Ga4Sc2Ba6O15 (P2/c, monoclinic) by DD-r2SCANH with spin-orbit coupling → lowest direct band-to-band transition energy minus band gap in DD-r2SCANH 0.00 eV
Ba3SiO5 (I4/mcm, tetragonal) by DD-r2SCANH with spin-orbit coupling → lowest direct band-to-band transition energy minus band gap in DD-r2SCANH 0.03 eV
GaRa2SbS5 (Pnma, orthorhombic) by DD-r2SCANH with spin-orbit coupling → lowest direct band-to-band transition energy minus band gap in DD-r2SCANH 0.03 eV
ZnNa2GeO4 (Pc, monoclinic) by DD-r2SCANH with spin-orbit coupling → lowest direct band-to-band transition energy minus band gap in DD-r2SCANH 0.03 eV
AlInSb2 (P-4m2, tetragonal) by DD-r2SCANH with spin-orbit coupling → lowest direct band-to-band transition energy minus band gap in DD-r2SCANH 0.02 eV
YInP2O8 (I-4m2, tetragonal) by DD-r2SCANH with spin-orbit coupling → lowest direct band-to-band transition energy minus band gap in DD-r2SCANH 0.00 eV
C2S7Cl6 (P-1, triclinic) by DD-r2SCANH → lowest direct band-to-band transition energy minus band gap in DD-r2SCANH 0.10 eV
spinel In2ZnO4 by DD-r2SCANH with spin-orbit coupling → lowest direct band-to-band transition energy minus band gap in DD-r2SCANH 0.02 eV
cubic BaSnO3 (Pm-3m) by DD-r2SCANH with spin-orbit coupling → lowest direct band-to-band transition energy minus band gap in DD-r2SCANH 0.38 eV
KGe3As3 (Pnma, orthorhombic) by DD-r2SCANH with spin-orbit coupling → lowest direct band-to-band transition energy minus band gap in DD-r2SCANH 0.13 eV
PdSe4S2I2 (P-1, triclinic) by DD-r2SCANH with spin-orbit coupling → lowest direct band-to-band transition energy minus band gap in DD-r2SCANH 0.15 eV
Ruddlesden-Popper TiSr2O4 by DD-r2SCANH with spin-orbit coupling → lowest direct band-to-band transition energy minus band gap in DD-r2SCANH 0.16 eV